Simulation summary

r2SCAN gives LaHfCu2 in P4/mmm a product of resistivity and electron mean free path in the ab plane of 9.028 10⁻¹⁶ Ω m² and a product of resistivity and electron mean free path along the c direction of 13.31 10⁻¹⁶ Ω m². v2-sregTM predicts that Ag in Fm-3m (-0.8% uniaxial strain along [111]) has a product of resistivity and electron mean free path in the ab plane of 8.604 10⁻¹⁶ Ω m² and a product of resistivity and electron mean free path along the c direction of 8.488 10⁻¹⁶ Ω m². PBEsol predicts that SrCdSi in I-4m2 has a product of resistivity and electron mean free path in the ab plane of 18.19 10⁻¹⁶ Ω m², a product of resistivity and electron mean free path along the c direction of 38.98 10⁻¹⁶ Ω m², a Hill-averaged Poisson ratio of 0.268, an isotropic aggregate V_P of 4.201 km/s, a transverse elastic wave velocity in the polycrystal of 2.365 km/s and a Debye temperature Θ_D from the average sound velocity of 265.2 K. PBEsol predicts that Ti2HfRh3 in P4/mmm has a product of resistivity and electron mean free path in the ab plane of 9.802 10⁻¹⁶ Ω m², a product of resistivity and electron mean free path along the c direction of 19.54 10⁻¹⁶ Ω m², a Hill-averaged Poisson ratio of 0.381, an isotropic aggregate V_P of 5.076 km/s, a transverse elastic wave velocity in the polycrystal of 2.226 km/s and a Debye temperature Θ_D from the average sound velocity of 302.0 K. r2SCAN predicts that Pt2Au in I4/mmm has a product of resistivity and electron mean free path in the ab plane of 6.254 10⁻¹⁶ Ω m² and a product of resistivity and electron mean free path along the c direction of 7.787 10⁻¹⁶ Ω m². r2SCAN predicts that SrTaN2 in R-3m has a product of resistivity and electron mean free path in the ab plane of 10.58 10⁻¹⁶ Ω m² and a product of resistivity and electron mean free path along the c direction of 17.69 10⁻¹⁶ Ω m². PBEsol predicts that AuCuAl in P3m1 has a product of resistivity and electron mean free path in the ab plane of 9.786 10⁻¹⁶ Ω m² and a product of resistivity and electron mean free path along the c direction of 10.22 10⁻¹⁶ Ω m². r2SCAN gives WTaSi2 in P-6m2 a product of resistivity and electron mean free path in the ab plane of 10.27 10⁻¹⁶ Ω m² and a product of resistivity and electron mean free path along the c direction of 16.20 10⁻¹⁶ Ω m². PBEsol predicts that Ca2RhCuN in P4/mmm has a product of resistivity and electron mean free path in the ab plane of 35.99 10⁻¹⁶ Ω m², a product of resistivity and electron mean free path along the c direction of 6.794 10⁻¹⁶ Ω m², a Hill-averaged Poisson ratio of 0.273, an isotropic aggregate V_P of 5.476 km/s, a transverse elastic wave velocity in the polycrystal of 3.060 km/s and a Debye temperature Θ_D from the average sound velocity of 386.6 K. PBEsol predicts that MgLaPd2 in R-3m has a product of resistivity and electron mean free path in the ab plane of 12.83 10⁻¹⁶ Ω m², a product of resistivity and electron mean free path along the c direction of 28.80 10⁻¹⁶ Ω m², a Hill-averaged Poisson ratio of 0.327, an isotropic aggregate V_P of 3.960 km/s, a transverse elastic wave velocity in the polycrystal of 2.010 km/s and a Debye temperature Θ_D from the average sound velocity of 242.8 K. r2SCAN predicts that YNiGa2 in R-3m (lattice fixed to that of YNiSi2) has a product of resistivity and electron mean free path in the ab plane of 10.16 10⁻¹⁶ Ω m² and a product of resistivity and electron mean free path along the c direction of 29.43 10⁻¹⁶ Ω m². SOGGA gives LaScS2 in R-3m (lattice fixed to that of LaYS2) a product of resistivity and electron mean free path in the ab plane of 14.78 10⁻¹⁶ Ω m² and a product of resistivity and electron mean free path along the c direction of 11.35 10⁻¹⁶ Ω m².